DFT results

| formula | symmetry | system | functional | remark | result |
|---|---|---|---|---|---|
| a-HfO$_{2}$ (6.7 OH/nm²) | - | reaction O-H* + Hf(OtBu)4 → O-Hf(OtBu)3* + tBuOH (Hf(OtBu)4 = tetrakis(tert-butoxo)hafnium), 2.39 nm² cell | rev-vdW-DF2//r2SCAN+rVV10 | not checked against measurements; includes a surface proton's move; one patch of a glass that a learned potential made | energy change of reaction from isolated reactants to adsorbed products -1.67 eV; ΔE, separated reactants → separated products -1.07 eV; energy of desorption of the volatile product 0.60 eV |
| neutral Hg atom interacting with a neutral Tl atom in vacuum | - | lowest electronic state found, relative to the separate atoms | scalar-relativistic CCSD(T) | not checked against measurements | interatomic potential energy U(r) at r = 0.45 Å 8384.3 eV; interatomic potential energy U(r) at r = 0.9 Å 646.6 eV; interatomic potential energy U(r) at r = 1 Å 410.5 eV; interatomic potential energy U(r) at r = 1.1 Å 265.8 eV |
| wurtzite GaN with 16.7% Ca and 16.7% Hf on the cation sublattice | - | stress-free, one quasi-random Ga32Ca8Hf8N48 cell | DFT-LDA | not checked against measurements | kt² 7.8 % |
| gaseous YCl3(AsH3) | - | name: (arsine)trichloroyttrium | ωB97X-D3(BJ) | - | distance from central Y to ligand Cl 2.451 Å; Y–As interatomic distance 2.898 Å; As-Y-Cl bond angle (min.) 91 °; maximum As-Y-Cl angle 93 °; θ(Cl–Y–Cl) 120 ° |
| orthorhombic HfSi$_{2}$ | Cmcm, no. 63 | substitutional Hf (Hf_Si) in the off-centre configuration, the 4c Si site whose nearest neighbor is Si at 2.39 Å | LAK + defect scattering theory | not checked against measurements | average residual resistivity per at.% over crystal directions, dilute limit 31.7 μΩ cm per at.% |
| amorphous SiO2 with one OH group to six Si (modelled as Si36O75H6) | - | one Ne atom, at one cell's bottleneck, in a ring of 7 Si and 7 O atoms, centred 2.1 Å from the nearest atom of the undisturbed glass, closest contact Ne to O 2.34 Å | rev-vdW-DF2 on r2SCAN+rVV10 geometries | not checked against measurements; the glass is a bond-switching model | permeation activation energy E$_{P}$ (maximum along the most favorable pathway through the glass, measured from the free gas) 0.52 eV; percolation barrier for diffusion through the glass, measured from the deepest site 0.63 eV |
| W segregant at the Σ3 (112)[1-10] STGB in bcc Mo | - | one solute atom per 0.73 nm² | r2SCAN meta-GGA | this method missed its lab check | minimum segregation energy over all sites, relative to a substitutional site in bulk Mo (negative if bound) 0.01 eV |
| α-Al$_{2}$O$_{3}$ (surface orientation (0001), no adsorbates) | - | ordered monolayer of the carboxylic acid C13H10O2 (R-COOH → RCOO* + H*, R = biphenyl-4-yl, H* on a surface anion), 2.56 molecules per nm², 1 per cell | rev-vdW-DF2 | not checked against measurements | ΔE$_{rxn}$ per molecule (vs uncoated surface + gas, negative if favourable) -2.76 eV; area-normalised energy of reaction between the uncoated substrate and the vapour (negative when exothermic) -7.1 eV/nm² |
| elementary step CCHCO* + * → CHC* + CO* on Co(0001) | - | - | rev-vdW-DF2 | - | breaking C–C bond length in the transition state 1.73 Å; magnitude of the imaginary vibrational wavenumber at the saddle point, slab kept rigid 291 1/cm; net charge on the adsorbate at the saddle point (Bader partitioning) -1.14 e; ZPE correction to E$_{a}$,fwd -0.08 eV |
| interstitial H in amorphous In-Ga-Zn-O with an In:Ga:Zn atomic ratio of 2:1:1 | - | 171-atom sample no. 4 | DD-PBE0 + transition-state theory with r2SCAN prefactors | a learned potential made the glass; the activation energy is too high, to judge by measurements | log10 of the defect diffusion coefficient in cm²/s for charge state +1 at 100 °C -16.3; log10 of the defect diffusion coefficient in cm²/s for charge state +1 at 200 °C -13.5; log10 of the defect diffusion coefficient in cm²/s for charge state +1 at 300 °C -11.7; log10 of the defect diffusion coefficient in cm²/s for charge state +1 at 400 °C -10.3 |
| cubic VZn$_{3}$ | Pm-3m, no. 221 | - | RPBE//rev-vdW-DF2 | not checked against measurements | E$_{form}$ -0.04 eV/atom |
| O–Si bond scission of SiO* to O* + Si* over Ru(10-11) | - | - | rev-vdW-DF2 | this method missed its lab check | activation barrier relative to the adsorbed reactant 0.42 eV; E$_{TS}$ − E(gas-phase reactant) -3.07 eV |
| amorphous indium-zinc oxide (1:5 In:Zn) | - | Zn atom (neighbours O at 1.87, 1.94, 1.94 and 2.08 Å; nearest metal Zn at 2.68 Å), defect-free, quenched sample 1 | r2SCAN ΔSCF | not checked against measurements; a learned potential made the glass | Zn 2p binding energy relative to the average for zinc in the defect-free film -0.19 eV |
| amorphous multicomponent oxide with In, Ga and Zn cations in a mole ratio of 2:3:1 | - | O atom (bonded to 2 Ga and 1 Zn at 1.84 to 1.92 Å), defect-free, quenched sample 2 | HSE06 on r2SCAN geometries | such values missed their lab check; a learned potential made the glass | oxygen-17 quadrupolar coupling C_Q 5.27 MHz |
| NH$_{3}$ on clean Au(111) | - | coverage 0.86 per nm², intact | rev-vdW-DF2 | the real surface's reconstruction is left out | shortest bond from adsorbate N to surface Au 2.35 Å |
| Pca2_1 ZrO$_{2}$ (101) slab in vacuum (8 cation layers) | - | polar axis c, at +3% biaxial strain, bare | r2SCAN+rVV10 | the same calculation in HSE06 missed its lab check; it may have no barrier to the lower form; only metastable; the k-mesh can miss a band edge | ionization energy (IE) from the bulk VBM at the face with positive polarization charge 5.86 eV; IP (bulk VBM, P⁻ surface) 6.75 eV |
| neutral Li atom interacting with a neutral B atom in vacuum | - | lowest electronic state found, the interaction energy over the bare nuclei's repulsion | scalar-relativistic r2SCAN | not checked against measurements | screening function at r = 1.2 Å 0.0189; screening function at r = 1.3 Å 0.0119; screening function at r = 1.4 Å 0.00583; screening function at r = 1.5 Å 0.000932; screening function at r = 1.6 Å -0.00288; screening function at r = 1.8 Å -0.00931 |
| pristine Cu(111) | - | C atom (in C5H5; bonded to H and 2 C) of reacted MgCp2 (split into C5H5Mg (on Cu) and C5H5 (on Cu)), coverage 1.14 per nm² | r2SCAN ΔSCF on r2SCAN+rVV10 geometries | not checked against measurements; other products may be lower | core-level C 1s binding-energy shift (relative to C bonded to H, 2 C and Mg in gaseous MgCp2, after adding the adsorbate-free surface's work function) -0.90 eV; initial-state part of the C 1s shift (relative to C bonded to H, 2 C and Mg in gaseous MgCp2, after adding the adsorbate-free surface's work function) 1.88 eV; final-state (screening) part of the C 1s shift (relative to C bonded to H, 2 C and Mg in gaseous MgCp2, after adding the adsorbate-free surface's work function) -2.78 eV |
| dissociative electron attachment to gas-phase GaH$_{2}$(AsH$_{3}$) yielding GaH(AsH$_{3}$)⁻ + H | - | - | r2SCAN-D4//ωB97X-D3(BJ) | not checked against measurements | 0 K thermochemical threshold energy 1.56 eV |
| amorphous multicomponent oxide with In, Ga and Zn cations in a mole ratio of 4:1:1 | - | O atom (bonded to 3 In; 2.68 Å from the defect) at an O vacancy (charge +2; the missing O was bonded to 4 In; nearest metals In at 2.2 Å, In at 2.2 Å, In at 2.7 Å, In at 3.4 Å and In at 3.7 Å) | r2SCAN meta-GGA | not checked against measurements; a learned potential made the glass; includes a lasting rearrangement of the glass; without the cell's charged background, about 0.2 eV higher per unit of positive charge; with the core hole its sign may differ | initial-state O 1s core-level shift (CLS) from the mean O binding energy in the defect-free film -0.31 eV; initial-state ΔBE(O 1s) vs. the same atom without the defect -0.10 eV |
| Y(Hf) substitutional point defect at the 180° domain wall with (100) wall plane in FE orthorhombic Pca2_1 HfO$_{2}$ | - | with the tetragonal pattern kept and the polar layers in register, charge -1, defect at (0.5, 0, 0.5) of the non-polar parent's cell, one defect per 51 Å² of wall, wall moving with oxygen staying in its cation tetrahedron | r2SCAN on r2SCAN+rVV10 geometries | not checked against measurements; depends on the cell's width | ΔE‡ for motion of the undefected domain wall, same area of wall 0.321 eV |
| antipolar orthorhombic (Pbca) HfO2 with Ce on 6.25% of the cation sites | - | clamped to the polar phase's (111) plane at -2% biaxial strain, in its own lowest orientation, one quasi-random Hf30Ce2O64 cell | r2SCAN meta-GGA | not checked against measurements | relative energy with respect to the ferroelectric Pca2_1 film -13.0 meV per formula unit |
| amorphous InGaZnO4 | - | O atom (bonded to 1 In and 3 Ga; 3.09 Å from the defect) at interstitial H (charge -1; as H on metal; nearest metals Ga at 1.6 Å, Zn at 1.8 Å, Zn at 2.9 Å, Ga at 3.1 Å and Zn at 3.5 Å) | r2SCAN meta-GGA | not checked against measurements; a learned potential made the glass; usually not the lowest form at this charge; includes a lasting rearrangement of the glass; without the cell's charged background, about 0.2 eV higher per unit of positive charge; with the core hole its sign may differ | initial-state O 1s core-level shift (CLS) from the mean O binding energy in the defect-free film 0.29 eV; initial-state ΔBE(O 1s) vs. the same atom without the defect 0.09 eV |
| cubic Al$_{3}$Sc | Pm-3m, no. 221 | substitutional Mn on the Al sublattice at an anti-phase boundary on (111), with a shift of 1/2[1-10] | RPBE on r2SCAN geometries | not checked against measurements | segregation energy at the site closest to the fault plane (negative = bound) 0.088 eV; ΔE$_{seg}$ (most favorable site near the fault, negative = segregation favored) -0.346 eV |